DFT results

Task: estimate the r2SCAN+rVV10 result for the band of the antisymmetric C-H stretch of CH3 bonded to O (6 modes per cell) at the reacting site before the step O-Hf(OMe)3* → O-HfH(OMe)2* + H2C=O (earlier: Hf(OMe)4 monomer binds at O-H and loses OMe as MeOH) on α-cristobalite SiO2(101) slab bearing 4.9 single silanols (≡Si-OH) per square nanometer of surface (cell area 1.6 nm²) (remark: such values missed their lab check in r2SCAN+rVV10).
Answer: position of the band's lowest-lying mode in the harmonic approximation 3053 cm⁻¹ and highest harmonic frequency in the band 3075 cm⁻¹

Task: estimate the r2SCAN+rVV10 result for the band of the rock of CH3 bonded to N (mixed with the rock of CH3 bonded to C; the lower in wavenumber of 2 such; 4 modes per cell) at the reacting site after the step Hf(NEtMe)4 → Hf(NEtMe)3* + NEtMe* on clean p(2×2)-reconstructed Ge(100) surface with asymmetric dimers (cell area 1.3 nm²) (remark: the product may have lower forms).
Answer: position of the band's lowest-lying mode in the harmonic approximation 1106 cm⁻¹ and highest harmonic frequency in the band 1130 cm⁻¹